With r²SCAN + SOC, we obtain for triclinic C15H14Cl2FNO3 [P-1] a r2SCAN band gap with spin-orbit coupling of 3.45 eV.